First-principles data

We ran LAK on r²SCAN geometries on the nearest metal to an H on metal at an O vacancy holding one H (charge -1; with two electrons trapped on metals) in a-InGaZnO4 (remark: such values missed their lab check; a learned potential made the glass; some sites may ionize in a larger cell; some sites include a lasting rearrangement of the glass; most sites are probably less stable than at charge +1) and found that its magnitude of the ⁶⁷Zn quadrupole coupling constant C_Q, averaged over 24 sites where the metal is Zn is 19.7 MHz, its minimum absolute nuclear quadrupole coupling constant C_Q of zinc-67 among 24 sites where that atom is zinc is 7.7 MHz, its 24-site maximum of the magnitude of C_Q = eQV_zz/h for Zn-67 where the atom in question is Zn is 35.4 MHz, its 1σ scatter of absolute ⁶⁷Zn C_Q values over 24 sites occupied by Zn is 6.4 MHz, its site-averaged ⁶⁷Zn quadrupolar coupling magnitude abs(C_Q) over 16 sites bonded to 3 O and 1 H is 20.0 MHz and its site-averaged ⁶⁷Zn quadrupolar coupling magnitude abs(C_Q) over 7 sites bonded to 4 O and 1 H is 18.5 MHz.
We ran HSE06 on r²SCAN geometries on a metal with a share of the trapped electrons at interstitial H (charge -1; with two electrons trapped on metals) in amorphous InGaZnO_x (In/Ga/Zn molar ratio 1/4/1) (remark: such values missed their lab check; a learned potential made the glass; some sites may ionize in a larger cell; some sites include a lasting rearrangement of the glass; most sites are probably less stable than at charge +1) and found that its magnitude of the ⁶⁷Zn quadrupole coupling constant C_Q, averaged over 6 sites where the metal is Zn is 19.0 MHz, its minimum absolute nuclear quadrupole coupling constant C_Q of zinc-67 among 6 sites where that atom is zinc is 9.3 MHz, its 6-site maximum of the magnitude of C_Q = eQV_zz/h for Zn-67 where the atom in question is Zn is 26.3 MHz and its 1σ scatter of absolute ⁶⁷Zn C_Q values over 6 sites occupied by Zn is 7.1 MHz.
When the metal atom (of those within 4 Å) whose 1s level changes most at an O vacancy (charge +2) in amorphous InGaZnO_x (In/Ga/Zn molar ratio 10/1/1) is calculated with LAK on r²SCAN geometries (remark: such values missed their lab check; a learned potential made the glass; some sites aren't minima in HSE06; some sites include a lasting rearrangement of the glass), the magnitude of the ⁶⁷Zn quadrupole coupling constant C_Q, averaged over 5 sites where the metal is Zn is 31.3 MHz, the minimum absolute nuclear quadrupole coupling constant C_Q of zinc-67 among 5 sites where that atom is zinc is 22.4 MHz, the 5-site maximum of the magnitude of C_Q = eQV_zz/h for Zn-67 where the atom in question is Zn is 50.5 MHz and the 1σ scatter of absolute ⁶⁷Zn C_Q values over 5 sites occupied by Zn is 11.6 MHz.
When a metal with a share of the trapped electrons at an O vacancy (charge 0) in amorphous InGaZnO_x (In/Ga/Zn molar ratio 1/3/6) is calculated with DFT (r2SCAN) (remark: such values missed their lab check; a learned potential made the glass; some sites may ionize in a larger cell; some sites include a lasting rearrangement of the glass), the magnitude of the ⁶⁷Zn quadrupole coupling constant C_Q, averaged over 24 sites where the metal is Zn is 21.1 MHz, the minimum absolute nuclear quadrupole coupling constant C_Q of zinc-67 among 24 sites where that atom is zinc is 8.9 MHz, the 24-site maximum of the magnitude of C_Q = eQV_zz/h for Zn-67 where the atom in question is Zn is 50.0 MHz, the 1σ scatter of absolute ⁶⁷Zn C_Q values over 24 sites occupied by Zn is 10.1 MHz, the site-averaged magnitude of the ⁷¹Ga NMR quadrupolar coupling C_Q (31 such Ga sites) is 20.2 MHz and the lowest gallium-71 quadrupolar coupling magnitude C_Q across 31 sites where the atom is gallium is 5.6 MHz.
We ran DFT (r2SCAN) on a metal with a share of the trapped electrons at interstitial H (charge -1; with two electrons trapped on metals) in a-InZnO (In:Zn = 2:1) (remark: such values missed their lab check; a learned potential made the glass; most sites may ionize in a larger cell; some sites aren't minima in HSE06; some sites include a lasting rearrangement of the glass; most sites are probably less stable than at charge +1) and found that its magnitude of the ⁶⁷Zn quadrupole coupling constant C_Q, averaged over 6 sites where the metal is Zn is 21.4 MHz, its minimum absolute nuclear quadrupole coupling constant C_Q of zinc-67 among 6 sites where that atom is zinc is 13.8 MHz, its 6-site maximum of the magnitude of C_Q = eQV_zz/h for Zn-67 where the atom in question is Zn is 30.4 MHz and its 1σ scatter of absolute ⁶⁷Zn C_Q values over 6 sites occupied by Zn is 6.8 MHz.
When a metal with a share of the trapped electrons at an O vacancy holding one H (charge -1; with two electrons trapped on metals) in amorphous InGaZnO_x (In/Ga/Zn molar ratio 3/1/1) is calculated with DFT (r2SCAN) (remark: such values missed their lab check; a learned potential made the glass; most sites may ionize in a larger cell; some sites include a lasting rearrangement of the glass; most sites are probably less stable than at charge +1), the magnitude of the ⁶⁷Zn quadrupole coupling constant C_Q, averaged over 5 sites where the metal is Zn is 23.4 MHz, the minimum absolute nuclear quadrupole coupling constant C_Q of zinc-67 among 5 sites where that atom is zinc is 11.4 MHz, the 5-site maximum of the magnitude of C_Q = eQV_zz/h for Zn-67 where the atom in question is Zn is 37.0 MHz and the 1σ scatter of absolute ⁶⁷Zn C_Q values over 5 sites occupied by Zn is 12.1 MHz.
We ran HSE06 on r²SCAN geometries on the metal atom (of those within 4 Å) whose 1s level changes most at interstitial H (charge +1) in amorphous InGaZnO_x (In/Ga/Zn molar ratio 5/1/6) (remark: such values missed their lab check; a learned potential made the glass; some sites aren't minima in HSE06; some sites include a lasting rearrangement of the glass) and found that its magnitude of the ⁶⁷Zn quadrupole coupling constant C_Q, averaged over 17 sites where the metal is Zn is 23.5 MHz, its minimum absolute nuclear quadrupole coupling constant C_Q of zinc-67 among 17 sites where that atom is zinc is 10.7 MHz, its 17-site maximum of the magnitude of C_Q = eQV_zz/h for Zn-67 where the atom in question is Zn is 34.6 MHz and its 1σ scatter of absolute ⁶⁷Zn C_Q values over 17 sites occupied by Zn is 7.0 MHz.
When the metal atom (of those within 4 Å) whose 1s level changes most at interstitial H (charge +1) in a-InZnO (In:Zn = 5:1) is calculated with HSE06 on r²SCAN geometries (remark: such values missed their lab check; a learned potential made the glass; some sites include a lasting rearrangement of the glass), the magnitude of the ⁶⁷Zn quadrupole coupling constant C_Q, averaged over 7 sites where the metal is Zn is 27.2 MHz, the minimum absolute nuclear quadrupole coupling constant C_Q of zinc-67 among 7 sites where that atom is zinc is 17.3 MHz, the 7-site maximum of the magnitude of C_Q = eQV_zz/h for Zn-67 where the atom in question is Zn is 55.8 MHz and the 1σ scatter of absolute ⁶⁷Zn C_Q values over 7 sites occupied by Zn is 15.1 MHz.
When the nearest metal to an H on metal at an O vacancy holding one H (charge -1; with two electrons trapped on metals) in amorphous InGaZnO_x (In/Ga/Zn molar ratio 1/2/1) is calculated with HSE06 on r²SCAN geometries (remark: such values missed their lab check; a learned potential made the glass; some sites may ionize in a larger cell; some sites include a lasting rearrangement of the glass; most sites are probably less stable than at charge +1), the magnitude of the ⁶⁷Zn quadrupole coupling constant C_Q, averaged over 9 sites where the metal is Zn is 18.6 MHz, the minimum absolute nuclear quadrupole coupling constant C_Q of zinc-67 among 9 sites where that atom is zinc is 7.8 MHz, the 9-site maximum of the magnitude of C_Q = eQV_zz/h for Zn-67 where the atom in question is Zn is 28.6 MHz, the 1σ scatter of absolute ⁶⁷Zn C_Q values over 9 sites occupied by Zn is 6.7 MHz, the site-averaged ⁶⁷Zn quadrupolar coupling magnitude abs(C_Q) over 5 sites bonded to 3 O and 1 H is 19.2 MHz and the site-averaged ⁶⁷Zn quadrupolar coupling magnitude abs(C_Q) over 4 sites bonded to 4 O and 1 H is 17.7 MHz.